First-principles data

SevenNet-0 (machine-learned potential) predicts that Rh2Ni6La4SiGe7 (I-42m) has a bulk modulus of 117 GPa.